Simulation summary

Q: What does HISS give for rhombohedral Mg5SSeTe3 [R3m]?
A: The calculated smallest direct gap is 2.952 eV and the hole mass (harmonic mean over directions) is 0.558 m_e.

Q: What does r²SCAN+SOC give for Rb$_{2}$GeF$_{2}$Cl$_{4}$ [C2/m]?
A: The energy of formation is -2.06 eV per atom.

Task: estimate the DFT (LDA) result for PbHfO3 [R3c] (remark: doubtful: it includes the strain energy of another functional's geometry).
Answer: energy of formation -2.92 eV per atom

Task: estimate the DFT-r2SCAN result for CaScGe$_{2}$ [Amm2].
Answer: volume 21.6 Å³ per atom

Q: What does vdW-DF3-opt2 give for BaAg$_{2}$GaS$_{4}$ [I-42m]?
A: The density of states within about 0.2 eV of the Fermi level is 0.381 states/eV per atom.

Task: estimate the DFT-HSE06 result for Rb$_{2}$HOBr [P2$_{1}$/m] (uniaxially strained by +1% along [001], zero transverse strain).
Answer: calculated smallest direct gap 4.969 eV

Q: What does MS0 give for C$_{4}$F$_{12}$P$_{2}$ [P-1] (under 1.5 GPa pressure)?
A: The calculated smallest direct gap is 4.590 eV.

Q: What does DFT-PBEsol give for Al$_{3}$InSe$_{4}$ [Pm-3m] (+0.8% strain applied along the [110] axis)?
A: The volume is 21.1 Å³ per atom.

Q: What does BEEF-vdW give for BaRuCoAs$_{2}$ [I-4m2]?
A: The energy of formation is -0.63 eV per atom.

Q: What does DFT-PBEsol give for Ba2LaAu [P4/mmm]?
A: The energy of formation is -0.21 eV per atom.

Q: What does GFN1-xTB (tight binding) give for HgPb$_{3}$Se$_{3}$Te [R3m]?
A: The elastic constant C44 is 17.45 GPa, the Poisson's ratio (Hill average) is 0.295, the longitudinal speed of sound in a polycrystal is 2.530 km/s, the transverse speed of sound in a polycrystal is 1.364 km/s and the elastic Debye temperature is 147.0 K.

Task: estimate the PET-OMAD-S+D3(BJ) (machine-learned potential) result for HgMgSe$_{2}$ [Pmc2$_{1}$].
Answer: volume 26.5 Å³ per atom

Q: What does DFT-r2SCAN give for Ag$_{2}$HgGeS$_{2}$Se$_{2}$ [Fmm2] (remark: doubtful: the gap is so narrow that the bands may be inverted)?
A: The mean electron mass is 0.05 electron masses.

Task: estimate the DFT-r2SCAN result for Nb$_{2}$CuCS$_{2}$ [P3m1] (under 10 GPa pressure).
Answer: change in volume -5.271 %

Q: What does DFT-HSE06 give for TaNi2Sn [Fm-3m]?
A: The volume is 14.4 Å³ per atom.

Q: What does DFT (LDA) give for Pt$_{2}$CuZn$_{5}$ [I4/mmm]?
A: The density of states within about 0.2 eV of the Fermi level is 0.309 states/eV per atom.